Simulation summary

rhombohedral As3P (No. 166)
functional: PBE+D3(BJ)
elastic stiffness c44: 59.32 GPa
mixing enthalpy (reference states: As and P, both in space group R-3m): 35.72 meV/atom

bct Si (No. 139)
functional: MACE-MPA-0 (machine-learned potential)
elastic stiffness c44: 33.17 GPa

tetragonal RuNiAl3 (No. 107)
functional: PET-OMat-S (machine-learned potential)
elastic stiffness c44: 104.9 GPa
VRH Poisson's ratio: 0.261
polycrystalline longitudinal elastic wave velocity vl: 6.801 km s⁻¹
speed of sound (shear waves, polycrystal): 3.866 km s⁻¹
ΘD (elastic): 539.7 K

tetragonal MnFePtNi5 (No. 123)
functional: MACE-MPA-0 (machine-learned potential)
elastic stiffness c44: 127.2 GPa

rhombohedral ScGaAlInO6 (No. 146)
functional: LDA
elastic stiffness c44: 92.57 GPa
highest Γ-point phonon frequency of the simulation cell: 684.4 1/cm
formation energy referenced to the R3 phases of ScGaAl2O6 and ScGaIn2O6: 27.77 meV/atom
VRH Poisson's ratio: 0.304
polycrystalline longitudinal elastic wave velocity vl: 7.745 km s⁻¹
speed of sound (shear waves, polycrystal): 4.108 km s⁻¹

Th2Cu (I4/mcm)
functional: PET-OMat-S (machine-learned potential)
elastic stiffness c44: 24.77 GPa
VRH Poisson's ratio: 0.376
polycrystalline longitudinal elastic wave velocity vl: 2.797 km s⁻¹
speed of sound (shear waves, polycrystal): 1.247 km s⁻¹
ΘD (elastic): 141.9 K

rhombohedral ordered AlP0.5As0.5 (No. 160)
functional: PET-OMAD-S (machine-learned potential)
elastic stiffness c44: 33.56 GPa
VRH Poisson's ratio: 0.281
empirical Vickers hardness estimate: 5.819 GPa
polycrystalline longitudinal elastic wave velocity vl: 6.427 km s⁻¹
speed of sound (shear waves, polycrystal): 3.545 km s⁻¹
ΘD (elastic): 422.1 K

hexagonal MoSiC2 (No. 186)
functional: PET-OMat-S (machine-learned potential)
elastic stiffness c44: 60.81 GPa
VRH Poisson's ratio: 0.343
polycrystalline longitudinal elastic wave velocity vl: 7.500 km s⁻¹
speed of sound (shear waves, polycrystal): 3.667 km s⁻¹
ΘD (elastic): 540.9 K

HfCoNiSi2 (I-4m2)
functional: PET-OMat-S (machine-learned potential)
elastic stiffness c44: 96.30 GPa

tetragonal ordered CdSe0.8Te0.2 (No. 119)
functional: PET-OMAD-S+D3(BJ) (machine-learned potential)
elastic stiffness c44: 18.77 GPa
VRH Poisson's ratio: 0.390
polycrystalline longitudinal elastic wave velocity vl: 3.453 km s⁻¹
speed of sound (shear waves, polycrystal): 1.467 km s⁻¹
ΘD (elastic): 162.0 K

tetragonal TiRhCoAl (No. 99)
functional: PET-OMat-S (machine-learned potential)
elastic stiffness c44: 85.13 GPa
VRH Poisson's ratio: 0.325
polycrystalline longitudinal elastic wave velocity vl: 5.995 km s⁻¹
speed of sound (shear waves, polycrystal): 3.054 km s⁻¹
ΘD (elastic): 428.3 K

rhombohedral Lu4IrCuZn2 (No. 166)
functional: SevenNet-l3i5 (machine-learned potential)
elastic stiffness c44: 22.88 GPa
VRH Poisson's ratio: 0.363
polycrystalline longitudinal elastic wave velocity vl: 3.236 km s⁻¹
speed of sound (shear waves, polycrystal): 1.500 km s⁻¹
ΘD (elastic): 184.8 K

tetragonal ordered Hf0.5Ti0.5CuGe (No. 107)
functional: PET-OMat-S (machine-learned potential)
elastic stiffness c44: 57.96 GPa

YGaO3 (R32)
functional: PBEsol
elastic stiffness c44: 60.00 GPa
VRH Poisson's ratio: 0.335
polycrystalline longitudinal elastic wave velocity vl: 6.723 km s⁻¹
speed of sound (shear waves, polycrystal): 3.349 km s⁻¹
ΘD (elastic): 489.1 K

tetragonal LuTiN2 (No. 123)
functional: MACE-MPA-0 (machine-learned potential)
elastic stiffness c44: 156.6 GPa
VRH Poisson's ratio: 0.222
polycrystalline longitudinal elastic wave velocity vl: 6.994 km s⁻¹
speed of sound (shear waves, polycrystal): 4.180 km s⁻¹
ΘD (elastic): 610.9 K

PtNiCuAl2 (P3m1)
functional: EAM (force field)
elastic stiffness c44: 38.60 GPa

tetragonal TaP (No. 109)
functional: PBE
elastic stiffness c44: 116.2 GPa
VRH Poisson's ratio: 0.247
polycrystalline longitudinal elastic wave velocity vl: 5.795 km s⁻¹
speed of sound (shear waves, polycrystal): 3.360 km s⁻¹
ΘD (elastic): 441.7 K

WMoN2 (P3m1)
functional: SevenNet-0 (machine-learned potential)
elastic stiffness c44: 4.38 GPa

tetragonal ordered ZnS0.4Se0.4Te0.2 (No. 119)
functional: Stillinger-Weber (force field)
elastic stiffness c44: 31.30 GPa
VRH Poisson's ratio: 0.339
polycrystalline longitudinal elastic wave velocity vl: 5.045 km s⁻¹
speed of sound (shear waves, polycrystal): 2.491 km s⁻¹
ΘD (elastic): 293.3 K

InGaN2 (C2/m)
functional: r²SCAN+D3(BJ)
elastic stiffness c44: 117.3 GPa
VRH Poisson's ratio: 0.279
polycrystalline longitudinal elastic wave velocity vl: 6.692 km s⁻¹
speed of sound (shear waves, polycrystal): 3.707 km s⁻¹
ΘD (elastic): 555.1 K

tetragonal ordered Hf0.5Zr0.5GeO4 (No. 119)
functional: SevenNet-l3i5 (machine-learned potential)
elastic stiffness c44: 79.90 GPa
highest Γ-point phonon frequency of the simulation cell: 855.7 1/cm
VRH Poisson's ratio: 0.314
polycrystalline longitudinal elastic wave velocity vl: 7.017 km s⁻¹
speed of sound (shear waves, polycrystal): 3.651 km s⁻¹
ΘD (elastic): 531.3 K

rhombohedral Hf2Zr2WC5 (No. 166)
functional: PET-OMat-S (machine-learned potential)
elastic stiffness c44: 190.2 GPa
VRH Poisson's ratio: 0.212

tetragonal MnCoFe5Ni (No. 123)
functional: PET-OMat-S (machine-learned potential)
elastic stiffness c44: 110.8 GPa
highest Γ-point phonon frequency of the simulation cell: 313.1 1/cm

rhombohedral Ag3TeS3Cl (No. 160)
functional: PET-OMat-S+D3(BJ) (machine-learned potential)
elastic stiffness c44: 3.40 GPa
highest Γ-point phonon frequency of the simulation cell: 348.5 1/cm
VRH Poisson's ratio: 0.417
polycrystalline longitudinal elastic wave velocity vl: 3.200 km s⁻¹
speed of sound (shear waves, polycrystal): 1.206 km s⁻¹
ΘD (elastic): 140.8 K

Ti2Co3Ga (P63/mmc)
functional: SevenNet-0 (machine-learned potential)
elastic stiffness c44: 22.27 GPa
highest Γ-point phonon frequency of the simulation cell: 340.9 1/cm
VRH Poisson's ratio: 0.396
polycrystalline longitudinal elastic wave velocity vl: 5.759 km s⁻¹
speed of sound (shear waves, polycrystal): 2.386 km s⁻¹
ΘD (elastic): 342.3 K

tetragonal TiMoC (No. 119)
functional: SevenNet-0 (machine-learned potential)
elastic stiffness c44: 75.64 GPa
VRH Poisson's ratio: 0.289
polycrystalline longitudinal elastic wave velocity vl: 6.974 km s⁻¹
speed of sound (shear waves, polycrystal): 3.797 km s⁻¹
ΘD (elastic): 539.3 K

rhombohedral CaPbS2 (No. 166)
functional: PET-OMAD-S (machine-learned potential)
elastic stiffness c44: 46.34 GPa

InAlSb2 (P-4m2)
functional: PET-OMat-S (machine-learned potential)
elastic stiffness c44: 29.71 GPa
VRH Poisson's ratio: 0.278
polycrystalline longitudinal elastic wave velocity vl: 3.886 km s⁻¹
speed of sound (shear waves, polycrystal): 2.154 km s⁻¹
ΘD (elastic): 222.2 K

FeCoNi (I4mm)
functional: SevenNet-0 (machine-learned potential)
remark: doubtful: it relaxed to a cell whose proportions differ from the given one's by over 8%
elastic stiffness c44: 65.51 GPa

tetragonal Mn2NiAg (No. 123)
functional: MACE-MPA-0 (machine-learned potential)
elastic stiffness c44: 78.39 GPa
VRH Poisson's ratio: 0.319
polycrystalline longitudinal elastic wave velocity vl: 4.729 km s⁻¹
speed of sound (shear waves, polycrystal): 2.436 km s⁻¹
ΘD (elastic): 332.5 K

hexagonal BN (No. 187)
functional: rVV10
elastic stiffness c44: 4.95 GPa

rhombohedral TiW4 (No. 166)
functional: EAM (force field)
elastic stiffness c44: 117.4 GPa